First-principles data

| compound | symmetry | method | result |
|---|---|---|---|
| MgZr4Zn3 | P4/mmm | r²SCAN | Zr quadrupolar coupling constant C_Q (absolute value) 4.06 MHz; maximum zirconium nuclear quadrupole resonance (NQR) frequency 1.11 MHz |
| Ti3Rh4Cu | No. 123 | r²SCAN | absorptive part of the interband relative permittivity at 0.5 eV 48; absorptive part of the interband relative permittivity at 0.75 eV 46; absorptive part of the interband relative permittivity at 1 eV 35; absorptive part of the interband relative permittivity at 1.25 eV 30; absorptive part of the interband relative permittivity at 1.5 eV 27; absorptive part of the interband relative permittivity at 2 eV 24 |
| Na3Tb2DyTe6 | No. 12 | r2SCAN+rVV10 shifted to the HSE06 gap | n(589 nm, E ⊥ ab) 2.74; refractive index for 589 nm light polarised parallel to the a-axis 3.06; index of refraction along b at a wavelength of 589 nm 3.06 |
| ScZr2Au | No. 99 | r²SCAN | EFG tensor eigenvalue V_zz for Sc 0.17 ×10²¹ V/m²; asymmetry parameter η of the Sc EFG tensor 0.00; Sc quadrupolar coupling constant C_Q (absolute value) 0.888 MHz; maximum scandium nuclear quadrupole resonance (NQR) frequency 0.190 MHz |
| Sr2PbSe3 | No. 71 | r2SCAN shifted to the HSE06 gap + SOC | n(0) 2.72; high-frequency relative permittivity 7.38; refractive index at 589 nm 3.61; long-wavelength Δn 0.340; double refraction for 589 nm light 1.800; direct optical absorption onset E_onset at 1 μm⁻¹ 2.09 eV |
| Cs2Pt3O8 | C2/m | r²SCAN | d_NN(Pt–O) 1.97 Å; d_NN(Cs–O) 2.86 Å |
| AgZnAlF6 | No. 163 | r²SCAN | K/G 3.28; longitudinal speed of sound 4.39 km/s; transverse acoustic velocity 2.04 km/s; average speed of sound 2.30 km/s; Debye temperature θ_D 291 K; minimum phonon thermal conductivity 0.85 W/m·K |
| Pt6SnTe2 | I4mm | r²SCAN | Te 5s orbital occupancy per atom 1.8; occupied Te 5s band centre relative to E_F -12.80 eV; Te 5p orbital occupancy per atom 4.0; occupied Te 5p band centre relative to E_F -5.02 eV |
| YPd12In3 | No. 123 | r²SCAN | maximum ρλ over the transport axes 20.7 ×10⁻¹⁶ Ω m² |
| Y2HfNbN4 | No. 10 | r²SCAN | stiffness matrix element C46 25.1 GPa |
| K4CdAs2 | R-3m | r2SCAN+rVV10 | in-plane (ab) hole effective mass 2.5 m_e; hole mass parallel to the c-axis 8.6 m_e |
| LiCe2O2S2 | No. 12 | HSE06 | calculated smallest direct band-gap energy E_g,dir 0.28 eV |